Computed values

Within HSE06@PBE, inverse spinel Ga2MgO4 (space group Imma, no. 74) is found to have a calculated band gap of 4.07 eV.

Within HSE06@PBE, zinc-blende GaAs (ε = -3% along [001], all other strain components zero) is found to have a calculated band gap of 0.91 eV. In experiments on unstrained GaAs (cubic, F-43m), the band gap is 1.42 eV (direct).

InAlN2 (space group P4/mmm, no. 123) (P = 3 GPa) was studied in GW (G₀W₀@PBEsol), where its calculated band gap equals 2.26 eV. When Al0.5In0.5N (alloy, wurtzite, P63mc) is measured, the optical gap is 2.56 eV (film, sputtered on sapphire, degenerate n-type 10^20-10^21 cm-3, Burstein-Moss shifted).

stannite-type SnZnCu2Se4 (P = 6 GPa) was studied in PBE0, where its calculated band gap equals 1.47 eV. As measured, SnZnCu2Se4 (tetragonal, I-4) at ambient pressure has a band gap of 1.0 eV.

SnCdO3 (space group C2/m, no. 12) (+1.6% equibiaxial strain in (100)) was studied in HSE06@PBE, where its calculated band gap equals 2.23 eV. Measurements on unstrained SnCdO3 (perovskite) find a band gap of 3.0 eV.

Zr2GeSiO8 (space group I-4, no. 82) (-2.4% uniaxial deformation along [001]) was studied in LDA, where its calculated band gap equals 4.07 eV.

Within PBEsol, MnTiBa2Sb4 (space group I-4m2, no. 119) (+0.75% shear deformation between [110] and [001]) (remark: doubtful) is found to have a calculated band gap of 0.00 eV.

Sn2GeSiSe8 (space group Cmm2) was studied in PBE, where its calculated band gap equals 0.00 eV.